MnFeNiGa [F-43m] by SevenNet-0 (machine-learned potential) -> V/N 12.0 Å^3/atom
ordered FeAsTe₀.₇₅Se₀.₂₅ [P1] by GGA-PBEsol -> V/N 16.9 Å^3/atom
ordered Cs₀.₅Rb₁.₅PdH₂ [Amm2] by HSE06 hybrid DFT -> V/N 25.2 Å^3/atom
Sc₂MnMoO₆ [R3] by PET-OMat-S (machine-learned potential) -> V/N 12.1 Å^3/atom